{"compound": "ordered SrCd0.5Zn0.5OTe", "space_group": "P3m1", "method": "HSEsol", "calculated band gap [eV]": 2.2}